Simulation summary

According to DFT (r2SCAN), WPt5 [P2/m] has a lattice parameter a of 3.922 Å, a unit-cell edge length b of 3.981 Å, a unit-cell parameter c of 6.203 Å, a ρ of 20.95 g/cm3, a ⟨dNN⟩ of 2.717 Å and an average distance from W to its 12 nearest neighbors of 2.752 Å. According to r²SCAN+rVV10, GeSi3C3Sn [Pmm2] has a lattice parameter a of 3.041 Å, a unit-cell edge length b of 3.123 Å, a unit-cell parameter c of 12.82 Å, a ρ of 4.250 g/cm3 and a ⟨dNN⟩ of 1.981 Å. According to DFT (r2SCAN), Hf₆CNO [P312, trigonal] (-3% uniaxial strain along [1-100]) has a lattice parameter a of 5.493 Å, a unit-cell parameter c of 5.180 Å, a ρ of 13.40 g/cm3, a ⟨dNN⟩ of 2.228 Å, a minimum first-shell distance around O of 2.253 Å and a maximum first-shell bond length around oxygen of 2.319 Å. At the DFT (r2SCAN) level, strontium peroxide (SrO₂) [C2/c, monoclinic] shows a lattice parameter a of 7.252 Å, a unit-cell edge length b of 3.824 Å, a unit-cell parameter c of 7.454 Å, a ρ of 4.386 g/cm3, a ⟨dNN⟩ of 1.854 Å and a β angle of the conventional unit cell of 118.8 °. As measured, SrO2 (tetragonal, I4/mmm) has a density of 4.71 g/cm³ (X-ray density).